Computed values

Na_i diffusion in ordered Hf0.5Zr0.5O2 in Pc (an ordered alloy, path: the lowest for long-range travel along one line, charge +1) was studied in DFT (PBEsol) (remark: a rival form or path lies close; not checked against measurements), where its lowest principal value of the saddle's elastic dipole less the ground state's orientation average (positive if it expands the crystal) equals -7.2 eV, its middle principal value of the saddle's elastic dipole less the ground state's orientation average (positive if it expands the crystal) equals 3.5 eV and its highest principal value of the saddle's elastic dipole less the ground state's orientation average (positive if it expands the crystal) equals 19.2 eV. Within HSE06 hybrid DFT, Mo_i diffusion in ferroelectric orthorhombic HfO2 (path: the lowest for long-range travel along one line, charge +2) (remark: a change of spin could lower the barrier; a rival form or path lies close; not checked against measurements) is found to have a lowest principal value of the saddle's elastic dipole less the ground state's orientation average (positive if it expands the crystal) of -16.6 eV, a middle principal value of the saddle's elastic dipole less the ground state's orientation average (positive if it expands the crystal) of 6.4 eV and a highest principal value of the saddle's elastic dipole less the ground state's orientation average (positive if it expands the crystal) of 11.6 eV. C_i diffusion in hexagonal close-packed Ru (path: the lowest for long-range travel along one line) was studied in RPBE (remark: a rival form or path lies close; the same calculation in PBEsol missed its lab check), where its lowest principal value of the saddle's elastic dipole less the ground state's orientation average (positive if it expands the crystal) equals -9.0 eV, its middle principal value of the saddle's elastic dipole less the ground state's orientation average (positive if it expands the crystal) equals 10.1 eV and its highest principal value of the saddle's elastic dipole less the ground state's orientation average (positive if it expands the crystal) equals 10.1 eV. Sn migration by the interstitial mechanism in diamond cubic Si in Fd-3m (path: the lowest for long-range travel, charge +2) was studied in DFT (PBEsol) (remark: the same calculation in r2SCAN missed its lab check), where its lowest principal value of the saddle's elastic dipole less the ground state's orientation average (positive if it expands the crystal) equals -4.9 eV, its middle principal value of the saddle's elastic dipole less the ground state's orientation average (positive if it expands the crystal) equals -4.9 eV and its highest principal value of the saddle's elastic dipole less the ground state's orientation average (positive if it expands the crystal) equals 0.5 eV. Migration of the Ga_Al–V_Al pair in alpha-Al2O3 in R-3c (path: the lowest for long-range travel, charge -3) was studied in r2SCAN meta-GGA (remark: a rival form or path lies close; not checked against measurements), where its lowest principal value of the saddle's elastic dipole less the ground state's orientation average (positive if it expands the crystal) equals -1.2 eV, its middle principal value of the saddle's elastic dipole less the ground state's orientation average (positive if it expands the crystal) equals 6.4 eV and its highest principal value of the saddle's elastic dipole less the ground state's orientation average (positive if it expands the crystal) equals 19.7 eV. Within HSE06 hybrid DFT, Cl_i diffusion in zinc-blende BAs (path: the lowest for long-range travel, charge +1) (remark: not checked against measurements) is found to have a lowest principal value of the saddle's elastic dipole less the ground state's orientation average (positive if it expands the crystal) of -5.5 eV, a middle principal value of the saddle's elastic dipole less the ground state's orientation average (positive if it expands the crystal) of -4.1 eV and a highest principal value of the saddle's elastic dipole less the ground state's orientation average (positive if it expands the crystal) of 14.9 eV. Within DFT (PBEsol), Be_i diffusion in CuAu-I ordered In0.5Ga0.5As in P-4m2 (an ordered alloy, path: the lowest for long-range travel within one plane, charge +2) (remark: a rival form or path lies close; not checked against measurements) is found to have a lowest principal value of the saddle's elastic dipole less the ground state's orientation average (positive if it expands the crystal) of -1.1 eV, a middle principal value of the saddle's elastic dipole less the ground state's orientation average (positive if it expands the crystal) of -0.9 eV and a highest principal value of the saddle's elastic dipole less the ground state's orientation average (positive if it expands the crystal) of 1.9 eV. Within r2SCAN meta-GGA, F_i diffusion in rock-salt TiN (path: the lowest for long-range travel) (remark: not checked against measurements) is found to have a lowest principal value of the saddle's elastic dipole less the ground state's orientation average (positive if it expands the crystal) of -17.8 eV, a middle principal value of the saddle's elastic dipole less the ground state's orientation average (positive if it expands the crystal) of 9.6 eV and a highest principal value of the saddle's elastic dipole less the ground state's orientation average (positive if it expands the crystal) of 21.0 eV. F_i diffusion in fcc Ir (path: the lowest for long-range travel) was studied in RPBE (remark: the same calculation in PBEsol missed its lab check), where its lowest principal value of the saddle's elastic dipole less the ground state's orientation average (positive if it expands the crystal) equals -2.2 eV, its middle principal value of the saddle's elastic dipole less the ground state's orientation average (positive if it expands the crystal) equals 0.2 eV and its highest principal value of the saddle's elastic dipole less the ground state's orientation average (positive if it expands the crystal) equals 3.0 eV. Migration of the Ca_Ga–V_Ga pair in wurtzite GaN in P63mc (path: the lowest for long-range travel within one plane, charge -4) was studied in DFT (PBEsol) (remark: the pair may not be bound; a rival form or path lies close; not checked against measurements), where its lowest principal value of the saddle's elastic dipole less the ground state's orientation average (positive if it expands the crystal) equals -11.2 eV, its middle principal value of the saddle's elastic dipole less the ground state's orientation average (positive if it expands the crystal) equals -4.2 eV and its highest principal value of the saddle's elastic dipole less the ground state's orientation average (positive if it expands the crystal) equals 5.5 eV. Within DFT (PBEsol), N_i diffusion in C54 TiSi2 in Fddd (path: the lowest for long-range travel along one line) (remark: a rival form or path lies close; not checked against measurements) is found to have a lowest principal value of the saddle's elastic dipole less the ground state's orientation average (positive if it expands the crystal) of -6.0 eV, a middle principal value of the saddle's elastic dipole less the ground state's orientation average (positive if it expands the crystal) of -1.5 eV and a highest principal value of the saddle's elastic dipole less the ground state's orientation average (positive if it expands the crystal) of 4.5 eV. Within DFT (PBEsol), Zn migration by the interstitial mechanism in C in Fd-3m (path: the lowest for long-range travel, charge +2) (remark: the same calculation in r2SCAN missed its lab check) is found to have a lowest principal value of the saddle's elastic dipole less the ground state's orientation average (positive if it expands the crystal) of -17.7 eV, a middle principal value of the saddle's elastic dipole less the ground state's orientation average (positive if it expands the crystal) of 14.4 eV and a highest principal value of the saddle's elastic dipole less the ground state's orientation average (positive if it expands the crystal) of 14.4 eV. Within DD-r²SCAN, Cu_i diffusion in zinc-blende InP (path: the lowest for long-range travel, charge +1) (remark: the same calculation in r2SCAN missed its lab check) is found to have a lowest principal value of the saddle's elastic dipole less the ground state's orientation average (positive if it expands the crystal) of -1.9 eV, a middle principal value of the saddle's elastic dipole less the ground state's orientation average (positive if it expands the crystal) of -0.5 eV and a highest principal value of the saddle's elastic dipole less the ground state's orientation average (positive if it expands the crystal) of 0.9 eV. Migration of the Ta_Mo–V_Mo pair in body-centered cubic Mo (path: the lowest for long-range travel) was studied in r2SCAN meta-GGA (remark: a rival form or path lies close; the same calculation in PBEsol missed its lab check), where its lowest principal value of the saddle's elastic dipole less the ground state's orientation average (positive if it expands the crystal) equals -4.4 eV, its middle principal value of the saddle's elastic dipole less the ground state's orientation average (positive if it expands the crystal) equals 2.6 eV and its highest principal value of the saddle's elastic dipole less the ground state's orientation average (positive if it expands the crystal) equals 3.1 eV. Within r2SCAN meta-GGA, K_i diffusion in beta-Si3N4 (path: the lowest for long-range travel along one line, charge +1) (remark: not checked against measurements) is found to have a lowest principal value of the saddle's elastic dipole less the ground state's orientation average (positive if it expands the crystal) of -0.6 eV, a middle principal value of the saddle's elastic dipole less the ground state's orientation average (positive if it expands the crystal) of 0.6 eV and a highest principal value of the saddle's elastic dipole less the ground state's orientation average (positive if it expands the crystal) of 0.6 eV. Within r2SCAN meta-GGA, Sn migration by the interstitial mechanism in 3C-SiC in F-43m (path: the lowest for long-range travel, charge +4) (remark: a rival form or path lies close; not checked against measurements) is found to have a lowest principal value of the saddle's elastic dipole less the ground state's orientation average (positive if it expands the crystal) of -7.8 eV, a middle principal value of the saddle's elastic dipole less the ground state's orientation average (positive if it expands the crystal) of -3.0 eV and a highest principal value of the saddle's elastic dipole less the ground state's orientation average (positive if it expands the crystal) of 20.8 eV. Migration of the Ge_Si–V_Si pair in MnP-type NiSi in Pnma (path: the lowest for long-range travel along one line) was studied in r2SCAN meta-GGA (remark: a rival form or path lies close; not checked against measurements), where its lowest principal value of the saddle's elastic dipole less the ground state's orientation average (positive if it expands the crystal) equals 2.0 eV, its middle principal value of the saddle's elastic dipole less the ground state's orientation average (positive if it expands the crystal) equals 5.3 eV and its highest principal value of the saddle's elastic dipole less the ground state's orientation average (positive if it expands the crystal) equals 9.4 eV. Within HSE06 hybrid DFT, P_i diffusion in ZB GaAs (path: the lowest for long-range travel, charge +1) (remark: a rival form or path lies close; the same calculation in r2SCAN missed its lab check) is found to have a lowest principal value of the saddle's elastic dipole less the ground state's orientation average (positive if it expands the crystal) of -6.2 eV, a middle principal value of the saddle's elastic dipole less the ground state's orientation average (positive if it expands the crystal) of 0.4 eV and a highest principal value of the saddle's elastic dipole less the ground state's orientation average (positive if it expands the crystal) of 5.4 eV. Within r2SCAN meta-GGA, migration of the Si_Al–V_Al pair in fcc Al (path: the lowest for long-range travel) (remark: a rival form or path lies close; the same calculation in PBEsol missed its lab check) is found to have a lowest principal value of the saddle's elastic dipole less the ground state's orientation average (positive if it expands the crystal) of 0.5 eV, a middle principal value of the saddle's elastic dipole less the ground state's orientation average (positive if it expands the crystal) of 0.7 eV and a highest principal value of the saddle's elastic dipole less the ground state's orientation average (positive if it expands the crystal) of 5.0 eV. Within HSE06 hybrid DFT, migration of the Fe_Al–V_Al pair in wurtzite AlN (path: the lowest for long-range travel within one plane, charge -3) (remark: a rival form or path lies close; the supercell may bias an open shell's anisotropy; not checked against measurements) is found to have a lowest principal value of the saddle's elastic dipole less the ground state's orientation average (positive if it expands the crystal) of -15.7 eV, a middle principal value of the saddle's elastic dipole less the ground state's orientation average (positive if it expands the crystal) of -1.5 eV and a highest principal value of the saddle's elastic dipole less the ground state's orientation average (positive if it expands the crystal) of 3.6 eV. C_i diffusion in fcc Cu (path: the lowest for long-range travel) was studied in RPBE (remark: the same calculation in PBEsol missed its lab check), where its lowest principal value of the saddle's elastic dipole less the ground state's orientation average (positive if it expands the crystal) equals -3.3 eV, its middle principal value of the saddle's elastic dipole less the ground state's orientation average (positive if it expands the crystal) equals -2.7 eV and its highest principal value of the saddle's elastic dipole less the ground state's orientation average (positive if it expands the crystal) equals 11.1 eV. Within r2SCAN meta-GGA, Zr_i diffusion in zinc-blende Si0.5Ge0.5 in F-43m (an ordered alloy, path: the lowest for long-range travel, charge +1) (remark: a change of spin could lower the barrier; not checked against measurements) is found to have a lowest principal value of the saddle's elastic dipole less the ground state's orientation average (positive if it expands the crystal) of -2.1 eV, a middle principal value of the saddle's elastic dipole less the ground state's orientation average (positive if it expands the crystal) of 7.3 eV and a highest principal value of the saddle's elastic dipole less the ground state's orientation average (positive if it expands the crystal) of 10.9 eV. Within DFT (PBEsol), migration of the Zr_La–V_La pair in hexagonal La2O3 in P-3m1 (path: the lowest for long-range travel within one plane, charge -2) (remark: a rival form or path lies close; not checked against measurements) is found to have a lowest principal value of the saddle's elastic dipole less the ground state's orientation average (positive if it expands the crystal) of 3.6 eV, a middle principal value of the saddle's elastic dipole less the ground state's orientation average (positive if it expands the crystal) of 6.4 eV and a highest principal value of the saddle's elastic dipole less the ground state's orientation average (positive if it expands the crystal) of 8.2 eV. Within r2SCAN meta-GGA, Zn_i diffusion in Si2N2O in Cmc21 (path: the lowest for long-range travel along one line, charge 0) (remark: not checked against measurements) is found to have a lowest principal value of the saddle's elastic dipole less the ground state's orientation average (positive if it expands the crystal) of -3.4 eV, a middle principal value of the saddle's elastic dipole less the ground state's orientation average (positive if it expands the crystal) of 1.3 eV and a highest principal value of the saddle's elastic dipole less the ground state's orientation average (positive if it expands the crystal) of 4.5 eV. N_i diffusion in B1 TiC (path: the lowest for long-range travel) was studied in DFT (PBEsol) (remark: a rival form or path lies close; not checked against measurements), where its lowest principal value of the saddle's elastic dipole less the ground state's orientation average (positive if it expands the crystal) equals -4.9 eV, its middle principal value of the saddle's elastic dipole less the ground state's orientation average (positive if it expands the crystal) equals 3.9 eV and its highest principal value of the saddle's elastic dipole less the ground state's orientation average (positive if it expands the crystal) equals 9.5 eV. Migration of the Pd_Rh–V_Rh pair in fcc Rh (path: the lowest for long-range travel) was studied in r2SCAN meta-GGA (remark: a rival form or path lies close; the same calculation in PBEsol missed its lab check), where its lowest principal value of the saddle's elastic dipole less the ground state's orientation average (positive if it expands the crystal) equals -0.5 eV, its middle principal value of the saddle's elastic dipole less the ground state's orientation average (positive if it expands the crystal) equals 2.8 eV and its highest principal value of the saddle's elastic dipole less the ground state's orientation average (positive if it expands the crystal) equals 13.6 eV. Al migration by the vacancy mechanism in Nb in Im-3m (path: the lowest for long-range travel, on Nb's site, paired with a vacancy of Nb) was studied in DFT (PBEsol) (remark: a rival form or path lies close; an unconfirmed saddle; this method missed its lab check), where its lowest principal value of the saddle's elastic dipole less the ground state's orientation average (positive if it expands the crystal) equals -1.7 eV, its middle principal value of the saddle's elastic dipole less the ground state's orientation average (positive if it expands the crystal) equals 3.4 eV and its highest principal value of the saddle's elastic dipole less the ground state's orientation average (positive if it expands the crystal) equals 3.4 eV. Migration of the Ru_Ti–V_Ti pair in hexagonal close-packed Ti (path: the lowest for long-range travel) was studied in DFT (PBEsol) (remark: a rival form or path lies close; this method missed its lab check), where its lowest principal value of the saddle's elastic dipole less the ground state's orientation average (positive if it expands the crystal) equals -3.5 eV, its middle principal value of the saddle's elastic dipole less the ground state's orientation average (positive if it expands the crystal) equals 0.5 eV and its highest principal value of the saddle's elastic dipole less the ground state's orientation average (positive if it expands the crystal) equals 3.5 eV. B_i diffusion in 3C-Ag (path: the lowest for long-range travel) was studied in r2SCAN meta-GGA (remark: the same calculation in PBEsol missed its lab check), where its lowest principal value of the saddle's elastic dipole less the ground state's orientation average (positive if it expands the crystal) equals -3.1 eV, its middle principal value of the saddle's elastic dipole less the ground state's orientation average (positive if it expands the crystal) equals -1.3 eV and its highest principal value of the saddle's elastic dipole less the ground state's orientation average (positive if it expands the crystal) equals 11.3 eV. Within r2SCAN meta-GGA, migration of the Cl_O–V_O pair in m-ZrO2 (path: the lowest for long-range travel within one plane, charge +1) (remark: a rival form or path lies close; not checked against measurements) is found to have a lowest principal value of the saddle's elastic dipole less the ground state's orientation average (positive if it expands the crystal) of -12.1 eV, a middle principal value of the saddle's elastic dipole less the ground state's orientation average (positive if it expands the crystal) of 3.4 eV and a highest principal value of the saddle's elastic dipole less the ground state's orientation average (positive if it expands the crystal) of 14.7 eV. Within HSE06 hybrid DFT, Li_i diffusion in zinc-blende BN (path: the lowest for long-range travel, charge +1) (remark: not checked against measurements) is found to have a lowest principal value of the saddle's elastic dipole less the ground state's orientation average (positive if it expands the crystal) of -8.4 eV, a middle principal value of the saddle's elastic dipole less the ground state's orientation average (positive if it expands the crystal) of 8.1 eV and a highest principal value of the saddle's elastic dipole less the ground state's orientation average (positive if it expands the crystal) of 8.1 eV. Within DFT (PBEsol), Al migration by the vacancy mechanism in Ni in Fm-3m (path: the lowest for long-range travel, on Ni's site, paired with a vacancy of Ni) (remark: a rival form or path lies close; the same calculation in RPBE missed its lab check) is found to have a lowest principal value of the saddle's elastic dipole less the ground state's orientation average (positive if it expands the crystal) of -1.3 eV, a middle principal value of the saddle's elastic dipole less the ground state's orientation average (positive if it expands the crystal) of -0.1 eV and a highest principal value of the saddle's elastic dipole less the ground state's orientation average (positive if it expands the crystal) of 8.4 eV.